Simulation summary

compound & space group & system & theory & remark & result \\
\hline
a-InGaZnO (In:Ga:Zn = 2:1:2) & - & Zn atom (bonded to 4 O; 3.15 Å from the defect) at interstitial H (charge +1; as a hydroxyl; nearest metals Zn at 2.4 Å, In at 2.5 Å, Ga at 2.5 Å, Ga at 2.5 Å and Zn at 2.6 Å) & HSE06 on r²SCAN geometries & such values missed their lab check; a learned potential made the glass & ⁶⁷Zn quadrupole coupling constant (C_Q) 33.1 MHz \\
InGaZnO$_{4}$ (amorphous, low density, 5.53 g/cm³) & - & O atom (bonded to 2 In and 2 Zn; 3.99 Å from the defect) at interstitial H (charge -1; as a hydroxyl; nearest metals Ga at 2.4 Å, In at 2.6 Å, In at 2.7 Å, Ga at 2.7 Å and Ga at 2.9 Å) & r2SCAN & such values missed their lab check; a learned potential made the glass; metals trap two of the electrons, and in HSE06 such forms are almost never as stable as charge +1; the sign means little, as η is near 1 & C_Q (e²qQ/h) of ¹⁷O 0.92 MHz; η (EFG) 0.93 \\
B-ditantalum pentoxide & - & point defect Sr$_\text{Ta}$ & r2SCAN & - & distance between Sr and its nearest neighbor O in the +3 charge state 2.29 Å; off-center distance of the Sr dopant, charge state +3 0.42 Å; distance between Sr and its nearest neighbor O in the +1 charge state 2.27 Å; off-center distance of the Sr dopant, charge state +1 0.46 Å; distance between Sr and its nearest neighbor O in the -1 charge state 2.30 Å; off-center distance of the Sr dopant, charge state -1 0.48 Å \\
carbon (C) & Fd$\bar{3}$m, No. 227 & Ge$_\text{C}$-V$_\text{C}$, net spin moment: 1 μB for charge +1, 2 μB for charge 0 & HSE06 + one-dimensional multiphonon theory & from an extrapolated curve; other routes probably dominate; such values missed their lab check badly, and real capture can be far faster & direct NMP hole capture cross section, 300 K, charge state 0 4.3e-16 cm²; direct NMP hole capture cross section, 150 K, charge state 0 6e-16 cm²; direct NMP hole capture cross section, 450 K, charge state 0 3.8e-16 cm²; nonradiative hole capture coefficient at 300 K, direct multiphonon emission, for a centre initially in charge state 0 6.5e-09 cm³/s; apparent activation energy E$_{σ}$ for hole capture at charge 0, from the cross-section near 300 K -0.01 eV \\
N on O's site in amorphous In-Ga-Zn oxide (In:Ga:Zn = 1:3:2) & - & at an O site originally bonded to Ga at 1.82 Å, Zn at 1.99 Å, Zn at 2.00 Å, Zn at 2.02 Å & DD-PBE0 & a learned potential made the glass; not checked against measurements, and a related check on crystals missed; a single hole may be bound too weakly; one site in one model & (+1/0) CTL below the CBM 1.54 eV; (0/-1) CTL below the CBM 1.91 eV; (+1/0) CTL above the VBM 2.37 eV; (0/-1) CTL above the VBM 2.01 eV \\
gaseous Cp & - & name: cyclopentadienyl radical & ωB97X-D3(BJ) & - & length of the C–H bond 1.082 Å; minimum C-C bond length 1.361 Å; longest C–C bond distance 1.480 Å \\
O vacancy in a stack of amorphous HfO2 and amorphous SiO2 between TiN(001) electrodes with 1.7 more O per nm² & - & 9.0 Å from the electrode's outer plane at interface 2 (with the amorphous SiO2) and 1.8 Å from the boundary between the oxides, in the amorphous SiO2, at a site bonded to 2 Si, 8.6×10¹³ per cm² & HSE06 & one site in one model; only metastable here; not checked against measurements & E^f at E$_{F}$ of the metal electrode, vs. O$_{2}$ molecules 5.64 eV; gettering energy of this site's O into interior interstitial sites of the electrode (negative = favorable) 7.28 eV; oxygen scavenging energy of this site, with the O filling an existing N vacancy of the electrode (negative = favorable) 1.66 eV; segregation energy of this site's O to the nearer interface (negative = segregation favored) 3.24 eV \\
sublimation Al2(OSiMe3)2Cl4(s) → Al2(OSiMe3)2Cl4(g) & - & P21/c molecular crystal with 2 formula units in the primitive unit cell & PBE0-D4//rev-vdW-DF2 & the same calculation in rev-vdW-DF2 missed its lab check on differences between like compounds & static sublimation energy without vibrational contributions 106.3 kJ mol⁻¹; sublimation enthalpy ΔH$_{sub}$ at 298 K 101.6 kJ mol⁻¹; D4 dispersion contribution to the static sublimation energy 109.3 kJ mol⁻¹ \\
gaseous Mo(O2CH)2⁻ & - & sextet, rearranged, anion of: bis(formato)molybdenum & ωB97X-D3(BJ) & a ground state's spin is unsure & minimum internuclear distance r$_{min}$(Mo–O) 2.151 Å \\
glassy SiO_x at x = 1.75 (Si$_{40}$O$_{70}$ structural model) & - & one H2O molecule, passing through a ring of 7 Si and 5 O at one periodic cell's bottleneck, centred 1.97 Å from the nearest atom of the undisturbed structure, closest contact 2.16 Å between H of the gas and O of the glass & r²SCAN+rVV10 & the glass is a bond-switching model & jump length across the barrier 4.5 Å; Δr$_{max}$ of the glass atoms (initial to final state of the jump) 0.5 Å; diffusion barrier of that individual hop from its less stable site, with coarser settings 0.70 eV; hopping barrier for that one jump from its deeper minimum, using coarser settings 1.02 eV \\
amorphous indium-zinc oxide (1:1 In:Zn) & - & O atom (neighbours Zn at 1.91 Å (which has 3 O), Zn at 1.95 Å (4 O), In at 2.12 Å (6 O); 2.74 Å from the defect) at interstitial H (charge 0; as H on metal; nearest metals Zn at 1.6 Å, Zn at 1.9 Å, In at 2.4 Å, Zn at 3.1 Å and Zn at 3.2 Å) & HSE06 on r²SCAN geometries & a learned potential made the glass; the structure isn't a minimum in HSE06; this form is never the stable one in HSE06 & Fermi contact coupling A$_{iso}$ of ¹⁷O -16.1 MHz; principal value of A(¹⁷O) with the smallest magnitude 4.8 MHz; ¹⁷O HFC tensor principal value of intermediate magnitude 5.2 MHz; ¹⁷O hyperfine coupling A$_{zz}$ (largest-magnitude principal value) -58.3 MHz \\
the aqueous conversion of [Ga(C2H2O2S)(H2O)4]⁺ (octahedral, singlet, ligand bound by 1 carboxyl O and 1 thiol S) to [Ga(C2H3O2S)(OH)(H2O)2]⁺ (trigonal bipyramidal, singlet, ligand bound by 1 carboxyl O and 1 thiol S, protonated at carboxyl O) & - & balanced by liquid water; ligand, in any protonation state: thioglycolate & LC-ωPBE-D3(BJ)/SMD//B3LYP-D4 with no outer waters & not checked against measurements & ΔG°(25 °C) 3.9 kJ mol⁻¹ \\
V_Al–O_N defect pair at the 180° domain wall on the (10$\bar{1}$0) plane of wurtzite AlN & - & zigzag 180° wall of IDB* type, supercell charge -2, defect coordinates (0.333, 0.667, 0), (0.333, 0.667, -0.5) in the cell of the non-polar parent, A = 93 Å² per defect & r²SCAN+rVV10 & not checked against measurements; the defect partly reverses its neighbours; uncorrected for its images' field, which can attract the wall & binding energy between defect and domain wall, E$_{b}$ > 0 for attraction 0.140 eV; unsigned energy difference of the defect between the two domains 0.875 eV \\
MoI adsorbed on O-precovered Mo(110) with 8.0 O atoms per nm² & - & lateral cell area: 1.12 nm² & RPBE//rev-vdW-DF2 & the same calculation in rev-vdW-DF2 missed its lab check on clean surfaces; the layer rearranges into a higher form than its reference, and a lower one may exist & formation energy w.r.t. Mo(s) + HI(g) + H$_{2}$(g) 0.03 eV \\
adsorbed Si atom on Si/Zr-terminated Zr$_{2}$Si(101) (CuAl$_{2}$ structure) & - & ideal bulk truncation, energetically most favorable termination & PBEsol & not checked against measurements; this ideal face wouldn't be stable in equilibrium & effective formation energy with chemical potentials set by the stoichiometric bulk crystal at 300 °C -0.78 eV \\
amorphous indium-gallium oxide (2:1 In:Ga) & - & In atom (bonded to 6 O at 2.13 to 2.55 Å), sample 1, generated by quenching, no defect introduced & HSE06 on r²SCAN geometries & such values missed their lab check, which had only other elements; a learned potential made the glass & C_Q(¹¹⁵In) 192 MHz \\
single Ru adatom on 1.5% biaxially tensile-strained Co(0001) & - & - & RPBE & not checked against measurements & minimum activation energy for surface diffusion by hopping 0.119 eV \\
amorphous indium-zinc oxide (1:3 In:Zn) & - & O atom (bonded to 1 In and 3 Zn; 4.00 Å from the defect) at an O vacancy (charge 0; the missing O was bonded to 1 In and 3 Zn; nearest metals Zn at 1.7 Å, Zn at 1.9 Å, In at 2.2 Å, Zn at 2.4 Å and Zn at 3.1 Å) & LAK on r²SCAN geometries & such values missed their lab check; a learned potential made the glass; it may ionize in a larger cell & C_Q (e²qQ/h) of ¹⁷O 3.44 MHz \\
added Pb atom in a-SiCN:H (H content 39 at.%) & - & for q = 0, averaged over cells with only the lowest-energy site of each counted & r2SCAN & this method missed its lab check; the glass is a bond-switching model & separation of the lead atom from its closest neighbor 2.13 Å \\
a-InGaZnO (In:Ga:Zn = 3:1:2) & - & O atom (bonded to 3 In and 1 Zn; 3.77 Å from the defect) at an O vacancy holding two H (charge +2; as one H on metal and a hydroxyl; the missing O was bonded to 2 In and 1 Ga; nearest metals Ga at 1.8 Å, In at 2.2 Å, In at 2.4 Å, Ga at 3.4 Å and Zn at 3.5 Å) & r2SCAN & such values missed their lab check; a learned potential made the glass; the sign means little, as η is near 1 & C_Q (e²qQ/h) of ¹⁷O -2.97 MHz; η (EFG) 0.96 \\
amorphous Al$_{2}$O$_{3}$ bearing 7.2 OH groups per square nanometer & - & N atom (bonded to 2 C, and to Al of the surface) of intact adsorbed pyridine, coverage = 0.90/nm2 & HSE06 ΔSCF on r²SCAN+rVV10 geometries & not checked against measurements; one small patch, and a learned potential made the glass; the surface is metastable, as it has a lower form & core-level N 1s binding-energy shift (relative to N bonded to 2 C in gaseous pyridine) 0.99 eV \\
freestanding WSi$_{2}$N$_{4}$ monolayer with one inner N atom replaced by Si & - & - & HSE06 & - & stable defect charge q (E$_{F}$ = midgap) -1 e; maximum stable charge state 0.00 e; stable charge state, min. -1 e \\
bare Rh(111) slab & - & surface Rh atom (bonded to 9 Rh, and to F of the adsorbate; level with the adsorbate-free surface's top heavy atom; one of 8 alike) beside reacted ClF3 (split into Cl (on Rh) and 3 × F (on Rh)), coverage = 1.01/nm2 & r²SCAN+rVV10 & other products may be lower & min. Rh-Rh bond distance 2.58 Å; length of the longest rhodium–rhodium bond 2.73 Å; distance from surface Rh to the bonded F atom of the adsorbate 2.19 Å \\
gaseous Te(OMe) & - & name: methoxotellurium & ωB97M-V//ωB97X-D3(BJ) & not checked against measurements & IE_v 8.47 eV; adiabatic ionization energy 8.35 eV; vertical EA 1.69 eV; EA (adiabatic) 1.86 eV; vertical electron detachment energy of the anion 1.93 eV \\
3C-gallium monophosphide & - & O$_\text{P}$-V$_\text{Ga}$, charge-state-specific ground-state geometry & HSE06 & not checked against measurements & minimum principal component of the elastic dipole tensor, charge state -2, Fermi level at the valence band maximum (positive for expansion) -16.1 eV; median eigenvalue of P$_{ij}$ for q = -2 and E$_{F}$ = E$_{v}$ (positive = lattice expansion) -16.1 eV; largest eigenvalue of the defect force-dipole tensor at charge -2, with the Fermi level at the valence band edge (positive when the defect expands the lattice) -8.0 eV \\
layered hexagonal phase of GaN with a scandium cation fraction of 16.7%, constrained to stay flat & - & ε$_{xx}$ = ε$_{yy}$ = -2% referred to the wurtzite phase's (0001) plane, one SQS realization, Ga$_{40}$Sc$_{8}$N$_{48}$ & LDA & not checked against measurements & energy relative to the wurtzite film 565.8 meV per formula unit \\
wurtzite GaN doped with 33.3% Y on the cation sites & - & (0001) film, 0% biaxial strain, one Ga$_{32}$Y$_{16}$N$_{48}$ SQS, lowest-barrier unconstrained switching path found, 48 f.u. & r²SCAN+rVV10 & - & transition-state volume per cation 27.07 Å3; c/a ratio at the transition state 1.594; computed energy gap (at the transition state) 2.03 eV \\
β-trisilicon tetranitride & - & Mg$_\text{Si}$-O$_\text{N}$, charge +1, spin 1, on the N site with 3 Si at a mean 1.74 Å, about C1 symmetry, nucleus: O with 2 Si at 1.68 to 1.71 Å and 1 Mg at 1.94 Å, part of the defect, 3.24 Å from the atom with the most spin & DD-PBE0 on HSE06 geometries & - & ¹⁷O hyperfine coupling (A$_{xx}$ + A$_{yy}$ + A$_{zz}$)/3 0.69 MHz; anisotropic ¹⁷O hyperfine coupling constant b (A∥ = a + 2b) -0.19 MHz; nuclear quadrupole coupling constant of ¹⁷O -5.24 MHz; Voronoi atomic spin population ρ 0.001 electrons \\
m-hafnium(IV) oxide & - & point defect Rh$_\text{Hf}$, net spin moment: 1 μB for charge 0, 0 μB for charge -1 & r2SCAN & such values missed their lab check & reorganisation energy λ for q = 0, starting at the q = -1 equilibrium geometry 0.73 eV; Huang–Rhys factor in charge state 0, starting from the geometry of charge state -1 16; effective vibrational quantum ħΩ at charge 0 along the generalized coordinate Q between charge states 0 and -1 36 meV; reorganisation energy λ for q = -1, starting at the q = 0 equilibrium geometry 0.80 eV; Huang–Rhys factor in charge state -1, starting from the geometry of charge state 0 17; effective vibrational quantum ħΩ at charge -1 along the generalized coordinate Q between charge states 0 and -1 37 meV \\
titanium(IV) carbide (TiC) & Fm$\bar{3}$m, No. 225 & shear displacement of 1/6[$\bar{1}$$\bar{1}$2] across the (111) slip plane & RPBE on r²SCAN geometries & not checked against measurements; the energy rises all the way to the end & unstable stacking energy, atoms relaxed only perpendicular to the fault plane 2671 mJ/m² \\
aqueous-phase scission of the silicon–germanium bond in SiF$_{3}$-GeH$_{3}$ (a molecular model for SiGe) by the HF$_{2}$⁻ ion & - & 3 additional explicit water molecules, 1 M etchant, associative mechanism & PBE0-D3(BJ)/SMD//B3LYP-D4 & this method missed its lab check; the change with temperature is unreliable; ωB97M-V's barriers for Ge and SiGe are far above those from measured etch rates & base-10 logarithm of the per-bond Eyring rate in s⁻¹ at 80 °C and an etchant concentration of 1 mol L⁻¹ 5.9 \\
ordered Hf$_{0.5}$Zr$_{0.5}$O$_{2}$ & Pc, No. 7 & point defect Ge$_\text{Hf}$, polar o-phase, (001) planes stacked Hf/Zr/Hf/Zr, q = +1, spin state S = 1/2, local symmetry ~C1 & DD-PBE0 on HSE06 geometries & - & total spin population on the Ge atoms -0.01 electrons; total spin population on the Hf atoms -0.01 electrons; total spin population on the O atoms 1.03 electrons; total spin population on the Zr atoms -0.01 electrons \\